BEEF-vdW on rev-vdW-DF2 geometries run on clean Co(0001), ordered monolayer of the carboxylic acid C9H18O2 (R-COOH → RCOO* + ½ H2, R = octyl), areal density 5.44 nm⁻², 2-molecule supercell (remark: not checked against measurements; uncertain by about 0.2 μB) finished: Δμ_spin of the ferromagnetic slab (coated − uncoated) = 0.0 μB per molecule